First-principles data

## Mn6AlGaN2 (space group Fm-3m)
rVV10+SOC results
DOS near E_F (about ±0.2 eV): 0.997 states/eV per atom
maximum local spin moment: 1.298 μ_B
maximum absolute m_orb over all atomic sites: 0.039 μ_B

## RuPdAs (space group P4/nmm)
r²SCAN results
DOS near E_F (about ±0.2 eV): 1.171 states/eV per atom
free-carrier plasma energy averaged over all directions: 3.796 eV
free-carrier plasma energy in the ab plane: 4.189 eV
Drude plasma frequency for light polarized along c: 2.852 eV
⟨ρλ⟩ (orientational average): 9.698 10⁻¹⁶ Ω m²
in-plane ρλ product: 8.608 10⁻¹⁶ Ω m²

## HfZrTi2As2 (space group I4mm)
LDA results
DOS near E_F (about ±0.2 eV): 0.502 states/eV per atom

## TaMoSSe3 (space group P3m1)
r2SCAN+D3(BJ)+SOC results
DOS near E_F (about ±0.2 eV): 0.366 states/eV per atom

## CaLa2Te3 (space group P-3m1), +1.8% shear deformation between [0001] and [1-100]
HSE06 results
DOS near E_F (about ±0.2 eV): 0.332 states/eV per atom
total energy per atom referenced to zero strain: 1.399 meV atom⁻¹
shear stress: 0.752 GPa

## La2OsPd (space group Amm2)
HSE06 results
DOS near E_F (about ±0.2 eV): 0.316 states/eV per atom
mean magnitude of the group velocity on the Fermi surface: 4.829 10⁵ m/s

## Er2BiTe (space group R-3m), at 1.5 GPa
HSE06 results
DOS near E_F (about ±0.2 eV): 0.390 states/eV per atom
DOS spin polarization near E_F: -8.76 %
maximum local spin moment: 3.017 μ_B

## Ti3Co2Ir3 (space group P-62m), under uniaxial strain of -3.6% in the [0001] direction, other dimensions fixed
HISS results
DOS near E_F (about ±0.2 eV): 0.658 states/eV per atom
total energy per atom referenced to zero strain: 24.34 meV atom⁻¹
uniaxial normal stress (compression negative): -17.21 GPa